Calculated properties

HSEsol gives Mg2CdTe3 [Cc] a formation energy of -0.86 eV per atom. DFT (r2SCAN) gives In2 S8 Zn5 [I-4m2] a formation energy of -0.89 eV per atom. Boltzmann equation in PET-MAD, on a structure that the potential relaxed and DFT didn't predicts that MgHfO3 [R3c] (temperature: 300) has a coherence (tunnelling) conductivity normalised to total κ_L at 300 K (BTE, MLIP force constants) of 2.48 %, a four-phonon scattering fraction for heat-carrying phonons at 300 K (BTE, MLIP) of 4.0 %, a mean free path above which phonons carry half of the heat at 300 K (Boltzmann transport, machine-learned potential) of 61.9 nm, a 300 K lattice thermal conductivity (LTC) along a from the Peierls–Boltzmann equation using a machine-learned potential of 11.14 W/(m·K), a lattice thermal conductivity along the b axis at 300 K from the Boltzmann transport equation with a machine-learning potential of 11.14 W/(m·K) and a κ_L along c at 300 K (MLIP-BTE) of 13.74 W/(m·K). Boltzmann equation in r2SCAN+rVV10, with Cu's mass set to 107.9 predicts that Cu1 In3 P2 Se2 [P-4m2] (temperature: 300, mass of: Cu, mass: 107.9) has a relative coherence contribution to the lattice thermal conductivity at 300 K (BTE, r2SCAN, one element's mass changed) of 0.75 %, a four-phonon contribution to the total scattering rate of heat-carrying phonons at 300 K with one element's mass modified (BTE, r2SCAN) of 20.3 %, a mean free path Λ_50 at which the normalized cumulative κ_lat reaches 0.5 (r²SCAN BTE, one element's mass modified, T = 300 K) of 161.6 nm, a κ_ph,a (300 K, r2SCAN BTE, modified mass for one atomic species) of 8.64 W/(m·K), a b-axis lattice thermal conductivity at 300 K (BTE, r2SCAN) with the atomic mass of one element changed of 8.64 W/(m·K) and a c-axis lattice thermal conductivity at 300 K from the Boltzmann transport equation in r2SCAN with the atomic mass of one element altered of 4.89 W/(m·K).